K3Na2TlCl6 (space group C2/m) was studied in HSE06, where its calculated direct band gap equals 5.00 eV, its calculated band gap with SOC equals 4.75 eV and its calculated direct gap Eg,dir with spin-orbit coupling included equals 4.76 eV.